DFT results

At the r2SCAN+rVV10 level, O2(ads) on bare β-phase Si3N4(10-10) (molecular adsorption, coverage 0.76 nm⁻²) (remark: a bond of the surface opens) shows a shortest bond from adsorbate O to surface Si of 1.69 Å and a largest change in O-O bond length on adsorption of 0.292 Å.
According to rev-vdW-DF2, Ni(dmap)2 adsorbed on Ni/Si-terminated NiSi(111) precovered with 13.0 Si per nm² (1.54 nm² cell, dmap: 1-dimethylamino-2-propoxide) (remark: the search may have missed a lower arrangement of the layer) has a shortest bond from adsorbate O to surface Si of 1.79 Å, a C-C bond length within the adsorbate of 1.52 Å, a longest Ni-O bond length within the adsorbate of 1.93 Å, a longest C-O bond length within the adsorbate of 1.46 Å, a longest Ni-N bond length within the adsorbate of 1.97 Å and a longest C-N bond length within the adsorbate of 1.50 Å.